First-principles data

compound, symmetry, case, functional, remark, result
hafnium zirconate, #7, "F_O-Al_Hf complex, an ordered alloy, in its lowest form at each charge", HSE06, not checked against measurements, "lowest principal value of the elastic dipole (positive if it expands the crystal) (charge -2, Fermi level at the valence band top) 0.8 eV; middle principal value of the elastic dipole (positive if it expands the crystal) (charge -2, Fermi level at the valence band top) 3.9 eV; highest principal value of the elastic dipole (positive if it expands the crystal) (charge -2, Fermi level at the valence band top) 9.9 eV"
baddeleyite (zirconium(IV) oxide), -, "Fe_Zr center, in its lowest form at each charge", r2SCAN, the spin is unsure; the supercell may bias an open shell's anisotropy; not checked against measurements, lowest principal value of the elastic dipole (positive if it expands the crystal) (charge 0) -10.9 eV; middle principal value of the elastic dipole (positive if it expands the crystal) (charge 0) -3.8 eV; highest principal value of the elastic dipole (positive if it expands the crystal) (charge 0) 0.4 eV
quartz (silicon(IV) oxide), #154, "O_i-As_Si complex, in its lowest form at each charge", r2SCAN, not checked against measurements, "lowest principal value of the elastic dipole (positive if it expands the crystal) (charge -1, Fermi level at the valence band top) 0.6 eV; middle principal value of the elastic dipole (positive if it expands the crystal) (charge -1, Fermi level at the valence band top) 8.3 eV; highest principal value of the elastic dipole (positive if it expands the crystal) (charge -1, Fermi level at the valence band top) 11.6 eV"
β-trisilicon tetranitride, -, "Ti_Si center, in its lowest form at each charge", DD-r2SCAN, the supercell may bias an open shell's anisotropy; not checked against measurements, "lowest principal value of the elastic dipole (positive if it expands the crystal) (charge -2, Fermi level at the valence band top) 10.0 eV; middle principal value of the elastic dipole (positive if it expands the crystal) (charge -2, Fermi level at the valence band top) 24.6 eV; highest principal value of the elastic dipole (positive if it expands the crystal) (charge -2, Fermi level at the valence band top) 26.7 eV"
cubic scandium sesquioxide, #206, "v_O-C_O complex, in the lowest form on its migration path", PBEsol, a rival form or path lies close; not checked against measurements, lowest principal value of the elastic dipole (positive if it expands the crystal) (charge 0) -9.7 eV; middle principal value of the elastic dipole (positive if it expands the crystal) (charge 0) 1.4 eV; highest principal value of the elastic dipole (positive if it expands the crystal) (charge 0) 5.7 eV
β-carborundum, -, "v_C-N_C complex, in the lowest form on its migration path", r2SCAN, a rival form or path lies close; not checked against measurements, "lowest principal value of the elastic dipole (positive if it expands the crystal) (charge +1, Fermi level at the valence band top) -15.0 eV; middle principal value of the elastic dipole (positive if it expands the crystal) (charge +1, Fermi level at the valence band top) -12.9 eV; highest principal value of the elastic dipole (positive if it expands the crystal) (charge +1, Fermi level at the valence band top) 8.2 eV"
indium gallium zinc oxide, #10, "Li_i center, with its cations ordered, in the lowest form on its migration path", PBEsol, a rival form or path lies close; not checked against measurements, "lowest principal value of the elastic dipole (positive if it expands the crystal) (charge +1, Fermi level at the valence band top) 2.9 eV; middle principal value of the elastic dipole (positive if it expands the crystal) (charge +1, Fermi level at the valence band top) 4.7 eV; highest principal value of the elastic dipole (positive if it expands the crystal) (charge +1, Fermi level at the valence band top) 9.7 eV"
β-Ga2O3, C2/m, "Rh on Ga's site, in its lowest form at each charge", DD-r2SCAN, the supercell may bias an open shell's anisotropy; not checked against measurements, "lowest principal value of the elastic dipole (positive if it expands the crystal) (charge +1, Fermi level at the valence band top) 0.5 eV; middle principal value of the elastic dipole (positive if it expands the crystal) (charge +1, Fermi level at the valence band top) 2.6 eV; highest principal value of the elastic dipole (positive if it expands the crystal) (charge +1, Fermi level at the valence band top) 2.7 eV"